DFT results

crystal & system & method & remark & Mo-O distance in the transition state (breaking bond) [Å] & magnitude of the transition state's imaginary frequency (rigid slab) [cm-1] & net Bader charge on the adsorbate in the transition state [e] & zero-point correction to the forward barrier [eV] \\
\hline
the reaction MoO2I2* → MoOI2* + O* on Mo(321) precovered with 10.8 H per nm² & 1.11 nm² cell & rev-vdW-DF2 & the layer rearranges into a higher form than its reference, and a lower one may exist & 2.50 & 91 & -2.06 & -0.03 \\